Calculated properties

compound; space group; system; theory; remark; result; experiment
Rb₂TlInO₄; P2/m, No. 10; (010) plane strained biaxially by +2%; DFT-PBEsol; -; theoretical minimum vertical band gap 1.311 eV; -
Ga7P2As3Sb2; R3m; -; PBEsol+D3(BJ); doubtful: it includes the strain energy of another functional's geometry; formation energy per atom -0.19 eV/atom; -
MgAuZn₂Se₄; I4̄2m, No. 121; (001) plane strained biaxially by +1.2%; PET-OMAD-S (machine-learned potential); without LO-TO splitting; top zone-centre optical mode 290 1/cm; -
ZrTaNb₂N₄; P4mm, No. 99; -; DFT (r2SCAN); -; average volume per atom 11.0 Å^3/atom; -
BaSrPt; I4mm, No. 107; lattice parameters set to BaSrCu values; WC; -; density of electronic states g(E) within roughly 0.2 eV on either side of the Fermi level 0.641 states/eV per atom; -
alpha-AlF₃; R3̄c, No. 167; -; GW (G₀W₀@PBEsol); -; theoretical electronic band gap 12.66 eV; band gap = 11.0 eV (approximate value)
BaSr₂La; P4/mmm, No. 123; -; MS1; -; formation energy per atom 0.13 eV/atom; -
InAl₃As₂Sb₂; R3m, No. 160; ε_biax = +3% in the (0001) plane, all other strains zero; DFT (r2SCAN); without LO-TO splitting; top zone-centre optical mode 348 1/cm; -
Cu₄MnSe₄; I4̄2m, No. 121; under 16 GPa; PET-OMat-S (machine-learned potential); -; softest optical mode frequency at q = 0 (negative if unstable) 34.56 1/cm; -
Ge₅Si; I4̄m2, No. 119; -; B3PW91; doubtful: the k-mesh, or the interpolation on it, may be too coarse; theoretical electronic band gap 1.30 eV; -
IrCu₂; P3̄m1, No. 164; -; DFT-PBEsol; -; "softest optical mode frequency at q = 0 (negative if unstable) 92.96 1/cm; e-ph resistivity at 300 K (I ∥ ab) 9.642 micro-ohm cm; ρ_c (phonon-limited, 300 K) 7.733 micro-ohm cm; λ_e-ph 0.296; electronic mean free path ℓ at 300 K 10.50 nm"; -
LiHfIrGe; F-43m; -; DFT-PBEsol; -; average volume per atom 14.9 Å^3/atom; -
Cd₆SeS₃Te₂; C2, No. 5; under +2.4% shear between [100] and [010]; DFT-PBEsol; -; softest optical mode frequency at q = 0 (negative if unstable) 35.47 1/cm; -
Hf₂ZrS₂Se₄; C2/m, No. 12; ε_biax = -3% in the (001) plane, all other strains zero; r2SCAN+D3(BJ); -; "⟨d_NN⟩ 2.592 Å; min. Hf–1NN distance 2.518 Å; largest Hf–ligand distance in the first coordination shell 2.649 Å"; -
Si₇C; Amm2, No. 38; -; Tersoff (force field); -; softest optical mode frequency at q = 0 (negative if unstable) 180.9 1/cm; -
Ca₄Nb₂O₉; P6₃/m, No. 176; -; DFT-PBEsol; without LO-TO splitting; top zone-centre optical mode 798 1/cm; -